{"formula": "yttrium silver arsenide YAgAs", "sg": "P63/mmc", "xc": "DFT-HSE06", "calculated band gap [eV]": 0.00}
{"formula": "Zn2Cd3S4Te", "sg": "R3m", "xc": "GW (G₀W₀@r²SCAN)", "calculated band gap [eV]": 1.36}
{"formula": "barium calcium bismuth fluoride BaCaBiF", "sg": "P4/nmm", "xc": "AK13", "calculated band gap [eV]": 1.92}
{"formula": "Zn2Mg2STe3", "sg": "Pmm2", "case": "+1% uniaxial strain along [100]", "xc": "OFR2", "calculated band gap [eV]": 1.41}